Computed values

ordered Hf0.5Zr0.5O2 in Pc, monoclinic, gallium-carbon pair (Ga_Hf–C_O), polar orthorhombic phase, Hf and Zr in alternate (001) planes, charge 0, spin 1/2, on the O site with 2 Hf and 1 Zr at a mean 2.11 Å, about C1 symmetry, nucleus: Hf with 7 O at 2.09 to 2.29 Å, 3.06 Å from the atom with the most spin; r2SCAN on HSE06 geometries (remark: this charge is never the stable one); net spin within the atom's Voronoi cell: 0.008 electrons
monoclinic HfO2 in P21/c, Al on Hf's site next to In on Hf's site, charge -1, spin 1/2, about C1 symmetry, nucleus: Hf with 7 O at 2.04 to 2.25 Å, 6.69 Å from the atom with the most spin; HSE06 hybrid DFT (remark: this charge is never the stable one); net spin within the atom's Voronoi cell: 0.000 electrons
hexagonal La2O3 in P-3m1, Ni on La's site, charge -1, spin 1, about C3v symmetry, nucleus: La with 7 O at 2.37 to 2.86 Å, 3.94 Å from the atom with the most spin, mean of 6 alike; PBEsol on HSE06 geometries; net spin within the atom's Voronoi cell: 0.003 electrons
diamond-cubic Ge in Fd-3m, N on Ge's site next to Si on Ge's site, at the measured lattice, charge 0, spin 1/2, about Cs symmetry, nucleus: Ge with 4 Ge at 2.45 Å, 4.0 Å from the atom with the most spin; HSE06 hybrid DFT; net spin within the atom's Voronoi cell: 0.038 electrons; integrated s spin density inside the atomic PAW sphere: 0.005 electrons; p-orbital spin population in the atom's PAW sphere: 0.017 electrons; d-orbital spin population in the atom's PAW sphere: 0.001 electrons
3C-SiC in F-43m, Fe on Si's site, 3C polytype, charge +2, spin 1, about Td symmetry, nucleus: Si with 4 C at 1.88 to 1.90 Å, 6.17 Å from the atom with the most spin, mean of 12 alike; HSE06 hybrid DFT (remark: may be spin-contaminated); net spin within the atom's Voronoi cell: -0.001 electrons; p-orbital spin population in the atom's PAW sphere: -0.001 electrons; d-orbital spin population in the atom's PAW sphere: -0.001 electrons
rutile SnO2 in P4_2/mnm, tetragonal, cobalt incorporated on the tin sublattice (Co_Sn), charge 0, spin 1/2, about D2h symmetry, nucleus: Co with 6 O at 1.91 to 1.93 Å, part of the defect and with the most spin; PBEsol on HSE06 geometries; net spin within the atom's Voronoi cell: 0.757 electrons
baddeleyite (ZrO2), hafnium-chlorine pair (Hf_Zr–Cl_O), charge 0, spin 1/2, on the O site with 3 Zr at a mean 2.09 Å, about C1 symmetry, nucleus: Zr with 7 O at 2.06 to 2.29 Å, 5.58 Å from the atom with the most spin; PBEsol on HSE06 geometries; net spin within the atom's Voronoi cell: 0.008 electrons
cubic Y2O3, yttrium–oxygen divacancy (V_Y–V_O), charge 0, spin 1/2, on the Y site with 6 O at a mean 2.28 Å, about C1 symmetry, nucleus: Y with 6 O at 2.12 to 2.39 Å, 2.39 Å from the atom with the most spin; r2SCAN on HSE06 geometries (remark: this charge is never the stable one); net spin within the atom's Voronoi cell: -0.008 electrons
MgO, titanium-aluminum pair (Ti_Mg–Al_Mg), charge 0, spin 3/2, about C2v symmetry, nucleus: Ti with 6 O at 2.23 to 2.24 Å, part of the defect and with the most spin; HSE06 hybrid DFT; net spin within the atom's Voronoi cell: 2.216 electrons; integrated s spin density inside the atomic PAW sphere: 0.017 electrons; p-orbital spin population in the atom's PAW sphere: 0.013 electrons; d-orbital spin population in the atom's PAW sphere: 2.020 electrons
Si, carbon-bismuth pair (C_Si–Bi_Si), charge 0, spin 1/2, about C3v symmetry, nucleus: Si with 4 Si at 2.35 to 2.36 Å, 8.14 Å from the atom with the most spin, mean of 3 alike; PBEsol on HSE06 geometries; net spin within the atom's Voronoi cell: 0.015 electrons
hafnon (HfSiO4), yttrium-nitrogen pair (Y_Hf–N_O), charge 0, spin 1, about Cs symmetry, nucleus: Hf with 7 O at 2.04 to 2.30 Å and 1 N at 2.23 Å, 2.23 Å from the atom with the most spin; r2SCAN on HSE06 geometries; net spin within the atom's Voronoi cell: -0.020 electrons
cubic diamond (C), carbon-aluminum pair (C_i–Al_C), charge 0, spin 1/2, about C1 symmetry, nucleus: C with 4 C at 1.48 to 1.60 Å, 2.16 Å from the atom with the most spin; r2SCAN on HSE06 geometries; net spin within the atom's Voronoi cell: 0.043 electrons